Computed values

1. CrN$_6$H$_{18}$I$_7$ (C2/m, #12): r²SCAN+U+rVV10 electron mass (normal to the bc plane) 2.0 m_e, electron mass (along c) 4.7 m_e, electron mass (along b) 21 m_e
2. Y$_5$Mg$_4$Ru (P4/mmm, #123): DFT (r2SCAN) mean interband ε2 from 800 to 2500 nm 28